Computed values

r2SCAN meta-GGA run on B20 MnSi, (001) surface, 8.9 Å thick film finished: density of electronic states g(E) within roughly 0.2 eV on either side of the Fermi level = 0.574 states/eV per atom, spin polarisation near the Fermi level = 13.01 %, maximum spin magnetic moment on a single atom = 3.048 Bohr magnetons
MACE-MPA-0 (machine-learned potential) run on MgZn3O4 (Pm-3m) finished: highest Γ-point phonon frequency of the simulation cell = 445.4 cm-1, ΔH_mix relative to ZnO (Fm-3m) and MgO (Fm-3m) = -5.981 meV per atom
MACE-MPA-0 (machine-learned potential) run on ordered Ta0.5Nb0.5Sb (No. 44) finished: volume = 21.5 A^3/atom
DFT (PBE) run on Li1 Pt1 Sc2 (No. 225), (110) surface, 4.7 Å thick film finished: workfunction = 3.43 eV